Simulation summary

[r²SCAN] Si on Hf's site near the interface of orthorhombic Hf0.5Zr0.5O2(100) on amorphous SiO2, 4.5 Å into the orthorhombic Hf0.5Zr0.5O2 from interface 1, at a site bonded to 7 O (remark: one site in one model; the same calculation in HSE06 missed its lab check): transition level above valence band of orthorhombic Hf0.5Zr0.5O2 (0/-2) = 4.17 eV
[r²SCAN] (V_O + H) near the interface of amorphous Al2O3 with overlying orthorhombic Hf0.5Zr0.5O2(100), 0.0 Å into the a-Al2O3 from interface 1 (remark: one site in one model; a metastable level in HSE06; the passivant doesn't stay bonded at the defect; its depth differs with its charge; the same calculation in HSE06 missed its lab check): transition level above valence band of orthorhombic Hf0.5Zr0.5O2 (+3/+2) = 3.87 eV, transition level above valence band of orthorhombic Hf0.5Zr0.5O2 (+2/+1) = 1.05 eV